DFT results

ordered InP₀.₅As₀.₂₅Sb₀.₂₅ (Pmm2, #25), Ge substitutional on P (GeP) (site 3 of 3), on 1 of 8 sublattice sites | HSE06 (remark: doubtful: it includes the strain energy of another functional's geometry) | substitution energy: 1.3 eV
delafossite AgInO2 (R-3m), Ca substituting for In, 1 in 7 | HSE06 (remark: doubtful: it includes the strain energy of another functional's geometry) | substitution energy: -1.0 eV
Hf₃Ta₂NbC₆ (P3̄m1, #164), Pb substitutional on Hf (PbHf) (site 2 of 2), on 1 of 9 sublattice sites | PBEsol | substitution energy: 8.3 eV
Zr₃GaN₂ (P6₃/mmc, #194), C substitutional on N (CN), on 1 of 12 sublattice sites | r2SCAN+SOC (remark: doubtful: it includes the strain energy of another functional's geometry) | substitution energy: 1.6 eV